Simulation summary

| compound | space group | case | functional | result | observed |
|---|---|---|---|---|---|
| LiGaSi | F-43m | - | perturbation theory (r2SCAN) | ε∞ (AMSET input) 17.2 | - |
| MgZn4Te5 | I-4, No. 82 | - | at 0 K, r2SCAN | largest clamped electro-optic coefficient 4.07 pm/V; constant-strain EO figure of merit n³r in the most favorable direction 77.7 pm/V; maximum clamped n³r/ε (ε along the applied field) 7.92 pm/V | - |
| CoFeS4 | P21/c, No. 14 | - | r2SCAN meta-GGA | ΔHf -0.47 eV/atom | - |
| Cd2Si2AsP3 | C2, No. 5 | - | r2SCAN meta-GGA | density ρ 4.26 g cm⁻³; decomposition energy (negative if stable) 3 meV/atom; cohesion energy 3.33 eV/atom | - |
| Ca3Cu4Zn4 | I-43m, No. 217 | (211) surface plane | r2SCAN meta-GGA | E_surf 1.07 J/m² | - |
| Mg7Pt2Au2 | Imm2, No. 44 | (001) surface plane | r2SCAN meta-GGA | E_surf 1.01 J/m² | - |
| NaCaMnO4 | Cmcm, No. 63 | - | r2SCAN+U with independent particles and r2SCAN+U's gap, at 589 nm | birefringence at 589 nm (if below the direct band gap) 0.170; sub-direct-gap refractive index n(589 nm) 2.24 | - |
| ScO | Pmmn, No. 59 | - | linear response in r2SCAN | electron-phonon coupling constant λ 0.21 | - |
| Pd4Au3 | Immm, No. 71 | - | DFT (PBEsol) | density ρ 15.50 g cm⁻³; decomposition energy (negative if stable) 9 meV/atom; N(EF) 1.04 per eV per atom | - |
| CdVO3Cl | Pnma, No. 62 | - | HSE06 hybrid DFT | atomic volume 16.8 Å³ per atom | - |
| La2MgO4 | Cmce, No. 64 | - | HSE06 hybrid DFT | calculated direct gap Eg^dir 4.85 eV; density ρ 6.34 g cm⁻³; decomposition energy (negative if stable) 58 meV/atom | - |
| GaAl4Sb5 | R3m, No. 160 | - | HSE06 hybrid DFT | calculated Eg 1.37 eV | Al0.8Ga0.2Sb (alloy, F-43m): band gap 1.49 eV (300 K, cast ingot, p-type 8.6e17 to 2.8e18 cm-3, optical) |